Calculated properties

| Crystal | Space group | Theory | Remark | Bulk resistivity at room temperature [μΩ-cm] |
|---|---|---|---|---|
| V2Ru3Zn | P4/mmm, no. 123 | PBEsol | - | 35.5 |
| ScPdGa | Cmcm, no. 63 | r²SCAN | - | 30.3 |
| ZrRu4Ga3 | P4/mmm | r²SCAN | - | 19.3 |
| TiVW2 | P4/mmm, no. 123 | r²SCAN | - | 18.8 |
| Lu2InGe | Amm2, no. 38 | r²SCAN | - | 30.1 |
| Sc3N2 | P-3m1, no. 164 | PBEsol | - | 16.2 |
| Pt3Ag | P4/mmm | PBEsol | - | 14.3 |
| TiNbGeC | P6_3mc, no. 186 | PBEsol | - | 21.9 |
| TaWMo2C4 | Pmm2 | PBEsol | - | 18.8 |
| Zn2Ag2Al | I4/mmm, no. 139 | r²SCAN | - | 5.5 |
| CoMgSb | F-43m | PBEsol | - | 12.2 |
| Mg2Sc6NO | Fm-3m | r²SCAN | doubtful | 28.4 |
| MgSc2O | R-3m, no. 166 | PBEsol | - | 49.1 |
| CuAl3 | Pm-3n, no. 223 | PBEsol | - | 17.3 |
| CaPt3B | P4mm, no. 99 | PBEsol | - | 23.1 |
| V2PdAuS4 | P-3m1 | r²SCAN | doubtful | 106.4 |
| TaNbSi | Fmmm, no. 69 | r²SCAN | - | 40.8 |
| Ni2GaSb | P-6m2, no. 187 | r²SCAN | - | 8.8 |
| Ta5NbC2N4 | Amm2, no. 38 | r²SCAN | - | 31.1 |
| Hf3ZrN4 | Pmmm, no. 47 | r²SCAN | - | 17.5 |
| SrZnAg | P-6m2 | PBEsol | - | 14.5 |
| Y2InSn | Amm2, no. 38 | PBEsol | - | 34.4 |
| TiWZn4 | P4/mmm, no. 123 | PBEsol | doubtful | 17.4 |
| Zr3PtNi2Zn3 | P-62m, no. 189 | PBEsol | - | 52.8 |
| SrRu2Ge2 | I4/mmm, no. 139 | PBEsol | - | 29.1 |
| AlYSn2 | I4/mmm, no. 139 | PBEsol | - | 15.2 |
| Y2PtSi | Amm2 | r²SCAN | - | 53.2 |
| SbCu | P6_3/mmc, no. 194 | PBEsol | - | 10.9 |
| RuSi | P4/nmm, no. 129 | PBEsol | - | 32.4 |
| BaAg2Ga | R-3m, no. 166 | PBEsol | doubtful | 82.1 |
| Mg2Si | P4/nmm | PBEsol | - | 31.3 |
| ScZrGa4 | F-43m, no. 216 | r²SCAN | doubtful: two programs disagree under PBEsol | 26.8 |